DFT results

Crystal; Space group; System; Theory; Remark; Result
Rh2O3; Pbcn; Cl incorporated on the O sublattice (ClO), 8d: 0.15, 0.11, 0.39; hybrid DFT (HSE06); -; "transition level above valence band (+1/0) 2.16 eV; transition level below conduction band (+1/0) 0.38 eV"
CuGaTeS; I212121; (101) surface, ending in Te over Ga and, on the other side, ending in Cu over S; DFT (r2SCAN); -; "mean surface energy 0.39 J/m²; mean tensile surface stress averaged over directions -0.1 N/m"
C16H12CdCl2N4O2; C2/c; (10-1) surface, ending in H over H (out of CH), half a plane of C, C (out of CH), H (out of CH), half a plane of C, C (out of CH), H and C, from the bulk band edges; hybrid DFT (HSE06); -; electron affinity 1.8 eV
NaGaO2; Pna21; Mg on Na's site, in the growth that favours it most; r2SCAN with HSE06 band edges; further charges may be stable; "formation energy with Fermi level at valence band top (charge +1) -3.07 eV; formation energy with Fermi level at valence band top (charge 0) 1.46 eV"